First-principles data

We ran r²SCAN on tetragonal Hf2Na2OSb2 in I4/mmm and found that its net magnetization is 0.00 μB/atom.
We ran r²SCAN+D4 on monoclinic CHgNS in C2/m and found that its net magnetization is 0.00 μB/atom.